First-principles data

r2SCAN run on Hf2ZrNi3PdAs4 in Pm finished: resistivity–mean free path product along the worst axis = 213 ×10⁻¹⁶ Ω m²
r2SCAN run on Co3RhIr2 intermetallic in P21/m, monoclinic finished: average volume per atom = 13 Å³ per atom
r2SCAN+rVV10 run on Bi8Se3 (bismuth selenide) in R-3m, rhombohedral (remark: metallic, and in good metals electrons carry most of the heat) finished: bulk-to-shear modulus ratio = 1.90, compressional wave velocity = 2.66 km/s, transverse elastic wave velocity vt = 1.48 km/s, average acoustic velocity = 1.65 km/s, TD = 154 K, minimum lattice thermal conductivity = 0.31 W m-1 K-1
r2SCAN run on Prussian blue analogue CdPd(CN)6 finished: average volume per atom = 24 Å³ per atom
r2SCAN run on Ca2RuO4 (calcium ruthenium oxide) in Cmce, orthorhombic finished: principal EFG component Vzz at the Ca site = -4.64 ×10²¹ V/m², asymmetry parameter η of the Ca EFG tensor = 0.65, magnitude of CQ(Ca) = 4.58 MHz, highest pure quadrupole resonance frequency of calcium = 0.936 MHz
r2SCAN run on Ti6RuRh5 in Immm finished: ħω_p (intraband, unscreened) = 3.41 eV, lowest of the three principal unscreened plasma energies = 3.28 eV, ħω of the lowest plasmon = 10.90 eV, total solar absorptance of an opaque surface = 43 %, VLT (10 nm film) = 26 %, width of the energy range where the principal components of Re ε differ in sign = 0.00 eV
r2SCAN run on Sr2Pd6ZnB (strontium palladium zinc boride) in R-3m, rhombohedral (remark: metallic, and in good metals electrons carry most of the heat) finished: bulk-to-shear modulus ratio = 2.63, compressional wave velocity = 4.30 km/s, transverse elastic wave velocity vt = 2.16 km/s, average acoustic velocity = 2.43 km/s, TD = 273 K, minimum lattice thermal conductivity = 0.69 W m-1 K-1
r2SCAN run on Ta8W intermetallic in I4/mmm, tetragonal finished: wavelength of the reflectance dip = 560 nm, reflectance at the dip = 41 %
r2SCAN+rVV10 run on Sr3PdBi3 intermetallic in C2/m, monoclinic finished: average volume per atom = 32 Å³ per atom
r2SCAN run on Mn2TiSi (manganese titanium silicide) in P4/mmm, tetragonal finished: ⟨ε2^inter⟩ (800–2500 nm) = 29
r2SCAN run on LiTl2Rh3F12 (lithium thallium rhodium fluoride) in R-3m, rhombohedral finished: electron density-of-states effective mass = 18 m_0, effective density of states in the conduction band at 300 K = 2e+21 cm^-3, energy distance from the lowest conduction band to the next = 0.00 eV, mh = 6.3 m_0, mdh* = 5.9 m_0, Nv at 300 K = 3.6e+20 cm^-3
r2SCAN+rVV10 shifted to the HSE06 gap run on Zn2PuBr8 in C2/m finished: n(0) = 2.16, ε_inf = 4.68, n(589 nm) = 1.93, Δn (long-wavelength limit) = 0.208, birefringence value (Δn) at λ = 589 nm = 0.391, direct absorption onset at α = 1 μm⁻¹ = 1.14 eV